First-principles data

In3AlO6 (P-6m2), neutral O vacancy (next to 3 Al), 30-atom cell
functional: DFT (r2SCAN)
mean radial shift ⟨Δr⟩ of the defect's first neighbours (negative if inward): 0.251 Å
largest atomic shift in the host crystal: 0.251 Å

Ti3SiO8 (Cm), neutral Ti vacancy (4-fold site), 36-atom cell
functional: DFT (r2SCAN)
mean radial shift ⟨Δr⟩ of the defect's first neighbours (negative if inward): 0.085 Å
largest atomic shift in the host crystal: 0.353 Å